Ba$_{2}$AlSbO$_{6}$ (space group Fm-3m, no. 225); MS2; calculated VBM–CBM gap: 2.0 eV
rubidium hexafluoroscandate (space group Fm-3m, no. 225); DD-PBE0; calculated direct gap E$_{g}$,dir: 11.52 eV; median energy of optical transitions: 21.52 eV
Li$_{2}$SnGeS$_{4}$ (space group Cm, no. 8); DFT-PBEsol; E$_{f}$: -0.8 eV per atom
Y$_{3}$ScGa$_{4}$ (space group Im-3m, no. 229); DFT-r2SCAN; volume: 22 Å^3/atom
CrRhTe (space group Cmcm, no. 63), at 4 GPa; rVV10; density of states within about 0.2 eV of the Fermi energy: 0.505 states/eV per atom; Voigt–Reuss–Hill shear modulus: 54.39 GPa; polycrystalline Young's modulus (Hill): 134.5 GPa; isotropic Poisson ratio (VRH): 0.237
C$_{6}$H$_{2}$B$_{2}$Cl$_{2}$S$_{4}$ (space group P-1, no. 2), at 2 GPa; GW (G₀W₀@PBEsol); calculated VBM–CBM gap: 4.7 eV
Y$_{4}$NO$_{3}$ (space group Pm-3m, no. 221); GAM; volume: 15 Å^3/atom
Co$_{2}$RuPd (space group P2$_{1}$/m, no. 11); DFT-r2SCAN; density of states within about 0.2 eV of the Fermi energy: 1.030 states/eV per atom; spin polarization near E$_{F}$: -19.00 %; largest local spin magnetic moment μ$_{spin}$: 2.089 Bohr magnetons
TiNb$_{3}$Co$_{2}$Si$_{4}$ (space group C2, no. 5); N12; E$_{f}$: -0.9 eV per atom
strontium hafnate (space group Cmcm, no. 63), +2% uniaxial strain along [100], other dimensions held; PET-OMAD-S (machine-learned potential); strain-induced change in total energy: 2.756 meV/atom; tension-positive uniaxial stress: 2.096 GPa
ZrGa2-type TiAl$_{2}$, +2.25% shear strain between [001] and [010]; DFT-r2SCAN; mean distance to the closest neighbouring atom: 2.714 angstrom; smallest first-neighbour distance of titanium: 2.716 angstrom; distance from Ti to its farthest first-shell neighbor: 2.988 angstrom
UBi$_{2}$O$_{6}$ (space group P-3m1, no. 164), +3% biaxial strain in the (0001) plane, other dimensions held; mTASK; m$_{e}$*: 3.60 m0
MnAgTl$_{2}$Te$_{4}$ (space group I-42m, no. 121); DFT-r2SCAN; polycrystalline shear wave velocity: 1.153 km s⁻¹; Debye temperature Θ$_{D}$ from the average sound velocity: 117.5 K
Al$_{5}$Ga$_{2}$P$_{6}$As (space group R3m, no. 160), at 1 GPa; DFT-r2SCAN; volume: 21 Å^3/atom
CuBiTe2 (space group I-42d); AK13; calculated direct gap E$_{g}$,dir: 0.943 eV
Co$_{3}$Ni$_{3}$Ge$_{2}$Si$_{4}$ (space group Pm, no. 6), at 8 GPa; DFT-r2SCAN; distance from Si to its farthest first-shell neighbor: 2.663 angstrom; volume change: -3.910 %